{"formula": "orthorhombic Sb2Se3", "sg": "Pnma", "case": "Ga on Sb's site, on the 4c site with 5 Se neighbours at a mean 2.84 Å, with the pure elements as reservoirs", "xc": "r²SCAN+rVV10 with HSE06 band edges", "remark": "not checked against measurements", "defect formation energy at mid-gap [eV]": -0.29, "preferred defect charge q with the electron chemical potential at mid-gap [e]": 0.00}
{"formula": "rhombohedral AlLaO3", "sg": "R-3c, no. 167", "case": "H_O, atoms exchanged with reservoirs of the pure elements", "xc": "rev-vdW-DF2 with HSE06 band edges", "remark": "not checked against measurements", "defect formation energy at mid-gap [eV]": 4.02, "preferred defect charge q with the electron chemical potential at mid-gap [e]": 1}
{"formula": "FeSi-type RuSi", "sg": "P213, no. 198", "case": "Ni_i, atoms exchanged with reservoirs of the pure elements", "xc": "r²SCAN with HSE06 band edges", "remark": "an unsure finite-size correction; a lower state may be missing; not checked against measurements", "defect formation energy at mid-gap [eV]": 2.77, "preferred defect charge q with the electron chemical potential at mid-gap [e]": 0.00}
{"formula": "IGZO (ZnInGaO4)", "sg": "R3m", "case": "erbium substituting for indium, Δμi = 0 for all elements, relative to the elemental phases", "xc": "r²SCAN with HSE06 band edges", "remark": "the guest's 4f shell is frozen; not checked against measurements", "defect formation energy at mid-gap [eV]": -4.59, "preferred defect charge q with the electron chemical potential at mid-gap [e]": 0.00}
{"formula": "HfZrO4", "sg": "P-1", "case": "In on Zr's site, an ordered alloy, with the pure elements as reservoirs", "xc": "r²SCAN with HSE06 band edges", "remark": "not checked against measurements", "defect formation energy at mid-gap [eV]": 6.30, "preferred defect charge q with the electron chemical potential at mid-gap [e]": -1}
{"formula": "CuAu-I AlGaAs2", "case": "Se_As, chemically ordered alloy, elemental reservoirs (Δμi = 0 for all species)", "xc": "r²SCAN with HSE06 band edges", "remark": "not checked against measurements", "defect formation energy at mid-gap [eV]": -0.20, "preferred defect charge q with the electron chemical potential at mid-gap [e]": 1}
{"formula": "GeSi3", "sg": "P-4m2, no. 115", "case": "Ta_Ge, chemically ordered alloy, elemental reservoirs (Δμi = 0 for all species)", "xc": "r²SCAN with HSE06 band edges", "remark": "not checked against measurements", "defect formation energy at mid-gap [eV]": 3.38, "preferred defect charge q with the electron chemical potential at mid-gap [e]": 0.00}
{"formula": "alpha-SnO", "sg": "P4/nmm", "case": "P on O's site, with the pure elements as reservoirs", "xc": "rev-vdW-DF2 with HSE06 band edges", "remark": "an unsure finite-size correction; not converged with the cell's size; not checked against measurements", "defect formation energy at mid-gap [eV]": 4.97, "preferred defect charge q with the electron chemical potential at mid-gap [e]": -1}
{"formula": "α-GeSe", "sg": "Pnma, no. 62", "case": "La_Ge, atoms exchanged with reservoirs of the pure elements", "xc": "rev-vdW-DF2 with HSE06 band edges", "remark": "not converged with the cell's size; not checked against measurements", "defect formation energy at mid-gap [eV]": -3.68, "preferred defect charge q with the electron chemical potential at mid-gap [e]": 1}
{"formula": "ZnO", "case": "Br_O, atoms exchanged with reservoirs of the pure elements", "xc": "rev-vdW-DF2 with HSE06 band edges", "remark": "not converged with the cell's size; not checked against measurements", "defect formation energy at mid-gap [eV]": 2.00, "preferred defect charge q with the electron chemical potential at mid-gap [e]": 1}
{"formula": "InAl7N8", "sg": "Cm", "case": "interstitial Fe, an ordered alloy, with the pure elements as reservoirs", "xc": "r²SCAN with HSE06 band edges", "remark": "a lower state may be missing; not checked against measurements", "defect formation energy at mid-gap [eV]": 4.82, "preferred defect charge q with the electron chemical potential at mid-gap [e]": 2}
{"formula": "tetragonal TiPbO3", "sg": "P4mm, no. 99", "case": "H_O, 1b site, 1 Ti neighbours, mean distance 1.76 Å, μi = μi(elemental phase)", "xc": "HSE06", "remark": "not checked against measurements", "defect formation energy at mid-gap [eV]": 3.52, "preferred defect charge q with the electron chemical potential at mid-gap [e]": 1, "formation energy at the VBM for charge state +1 [eV]": 1.95, "formation energy at the VBM for charge state 0 [eV]": 4.28}
{"formula": "2H-MoS2", "sg": "P63/mmc", "case": "Li on Mo's site, with the pure elements as reservoirs", "xc": "HSE06", "remark": "a hybrid suits this metal reservoir poorly; not checked against measurements", "defect formation energy at mid-gap [eV]": 4.50, "preferred defect charge q with the electron chemical potential at mid-gap [e]": -1, "formation energy at the VBM for charge state 0 [eV]": 5.10, "formation energy at the VBM for charge state -1 [eV]": 5.23}
{"formula": "ZnSe", "case": "As_Se, atoms exchanged with reservoirs of the pure elements", "xc": "HSE06", "remark": "not checked against measurements", "defect formation energy at mid-gap [eV]": 1.91, "preferred defect charge q with the electron chemical potential at mid-gap [e]": -1, "formation energy at the VBM for charge state 0 [eV]": 2.52, "formation energy at the VBM for charge state -1 [eV]": 3.12}
{"formula": "paratellurite (TeO2)", "case": "F_O, atoms exchanged with reservoirs of the pure elements", "xc": "HSE06", "remark": "not checked against measurements", "defect formation energy at mid-gap [eV]": -0.88, "preferred defect charge q with the electron chemical potential at mid-gap [e]": 1, "formation energy at the VBM for charge state +1 [eV]": -2.98, "formation energy at the VBM for charge state -1 [eV]": 2.65}
{"formula": "C", "sg": "Fd-3m", "case": "In on C's site, with the pure elements as reservoirs", "xc": "HSE06", "remark": "not converged with the cell's size; not checked against measurements", "defect formation energy at mid-gap [eV]": 14.27, "preferred defect charge q with the electron chemical potential at mid-gap [e]": -1, "formation energy at the VBM for charge state +1 [eV]": 14.61, "formation energy at the VBM for charge state 0 [eV]": 15.34, "formation energy at the VBM for charge state -1 [eV]": 16.92}
{"formula": "α-quartz GeO2", "case": "Ru_i, atoms exchanged with reservoirs of the pure elements", "xc": "r²SCAN with HSE06 band edges", "remark": "a lower state may be missing; an unsure finite-size correction; not checked against measurements", "defect formation energy at mid-gap [eV]": 3.17, "preferred defect charge q with the electron chemical potential at mid-gap [e]": 2}
{"formula": "Al7BN8", "sg": "Cm, no. 8", "case": "H_N, ordered alloy, Wyckoff position 2a, neighbors: 1 B + 3 Al, mean distance 1.83 Å, elemental reservoirs", "xc": "r²SCAN with HSE06 band edges", "remark": "not checked against measurements", "defect formation energy at mid-gap [eV]": 3.66, "preferred defect charge q with the electron chemical potential at mid-gap [e]": 2}
{"formula": "AlSb", "sg": "F-43m", "case": "Cl on Sb's site, with the pure elements as reservoirs", "xc": "HSE06", "remark": "not checked against measurements", "defect formation energy at mid-gap [eV]": 1.06, "preferred defect charge q with the electron chemical potential at mid-gap [e]": 0.00, "formation energy at the VBM for charge state +2 [eV]": -0.40, "formation energy at the VBM for charge state 0 [eV]": 1.06, "formation energy at the VBM for charge state -2 [eV]": 4.09}
{"formula": "B-Nb2O5", "sg": "C2/c, no. 15", "case": "As_Nb, atoms exchanged with reservoirs of the pure elements", "xc": "rev-vdW-DF2 with HSE06 band edges", "remark": "not checked against measurements", "defect formation energy at mid-gap [eV]": 6.34, "preferred defect charge q with the electron chemical potential at mid-gap [e]": 0.00}
{"formula": "wurtzite GaN", "sg": "P63mc", "case": "interstitial Ar, with the pure elements as reservoirs", "xc": "rev-vdW-DF2 with HSE06 band edges", "remark": "a lower state may be missing; not checked against measurements", "defect formation energy at mid-gap [eV]": 9.56, "preferred defect charge q with the electron chemical potential at mid-gap [e]": 0.00}
{"formula": "Si", "case": "Sn_Si, atoms exchanged with reservoirs of the pure elements", "xc": "HSE06", "remark": "not checked against measurements", "defect formation energy at mid-gap [eV]": 0.64, "preferred defect charge q with the electron chemical potential at mid-gap [e]": 0.00, "formation energy at the VBM for charge state 0 [eV]": 0.64}
{"formula": "rutile SnO2", "sg": "P42/mnm", "case": "Pd on Sn's site, with the pure elements as reservoirs", "xc": "r²SCAN with HSE06 band edges", "remark": "not checked against measurements", "defect formation energy at mid-gap [eV]": 4.55, "preferred defect charge q with the electron chemical potential at mid-gap [e]": 0.00}
{"formula": "ScAl7N8", "sg": "Cm", "case": "Zr on Al's site, an ordered alloy, on the 2a site with 4 N neighbours at a mean 1.91 Å, with the pure elements as reservoirs", "xc": "rev-vdW-DF2 with HSE06 band edges", "remark": "not checked against measurements", "defect formation energy at mid-gap [eV]": 0.41, "preferred defect charge q with the electron chemical potential at mid-gap [e]": 1}
{"formula": "Ta3N5", "sg": "Cmcm, no. 63", "case": "Cr_i, atoms exchanged with reservoirs of the pure elements", "xc": "r²SCAN with HSE06 band edges", "remark": "a lower state may be missing; not checked against measurements", "defect formation energy at mid-gap [eV]": -0.94, "preferred defect charge q with the electron chemical potential at mid-gap [e]": 2}
{"formula": "ceria (CeO2)", "sg": "Fm-3m", "case": "interstitial As, with the pure elements as reservoirs", "xc": "r²SCAN with HSE06 band edges", "remark": "a lower state may be missing; not checked against measurements", "defect formation energy at mid-gap [eV]": 2.39, "preferred defect charge q with the electron chemical potential at mid-gap [e]": 3}
{"formula": "h-BN", "sg": "P63/mmc, no. 194", "case": "F_N, atoms exchanged with reservoirs of the pure elements", "xc": "HSE06", "remark": "not checked against measurements", "defect formation energy at mid-gap [eV]": 3.36, "preferred defect charge q with the electron chemical potential at mid-gap [e]": 0.00, "formation energy at the VBM for charge state +2 [eV]": -0.01, "formation energy at the VBM for charge state 0 [eV]": 3.36, "formation energy at the VBM for charge state -1 [eV]": 8.36}
{"formula": "AlIn3As4", "sg": "P-43m, no. 215", "case": "Zn_In, chemically ordered alloy, elemental reservoirs (Δμi = 0 for all species)", "xc": "r²SCAN+rVV10 with HSE06 band edges", "remark": "not checked against measurements", "defect formation energy at mid-gap [eV]": 0.54, "preferred defect charge q with the electron chemical potential at mid-gap [e]": -1}
{"formula": "3C-SiC", "sg": "F-43m", "case": "Sr on C's site, with the pure elements as reservoirs", "xc": "HSE06", "remark": "not converged with the cell's size; not checked against measurements", "defect formation energy at mid-gap [eV]": 10.45, "preferred defect charge q with the electron chemical potential at mid-gap [e]": 2, "formation energy at the VBM for charge state +2 [eV]": 8.22}
{"formula": "monoclinic HfO2", "sg": "P21/c, no. 14", "case": "Li_Hf, atoms exchanged with reservoirs of the pure elements", "xc": "r²SCAN with HSE06 band edges", "remark": "not checked against measurements", "defect formation energy at mid-gap [eV]": 7.03, "preferred defect charge q with the electron chemical potential at mid-gap [e]": -3}
{"formula": "InN", "case": "Cr_i, atoms exchanged with reservoirs of the pure elements", "xc": "r²SCAN with HSE06 band edges", "remark": "an unsure finite-size correction; a lower state may be missing; not checked against measurements", "defect formation energy at mid-gap [eV]": -0.02, "preferred defect charge q with the electron chemical potential at mid-gap [e]": 3}
{"formula": "α-Al2O3", "case": "Na_Al, atoms exchanged with reservoirs of the pure elements", "xc": "HSE06", "remark": "not checked against measurements", "defect formation energy at mid-gap [eV]": 4.58, "preferred defect charge q with the electron chemical potential at mid-gap [e]": -2, "formation energy at the VBM for charge state 0 [eV]": 10.44, "formation energy at the VBM for charge state -1 [eV]": 11.12, "formation energy at the VBM for charge state -2 [eV]": 12.69}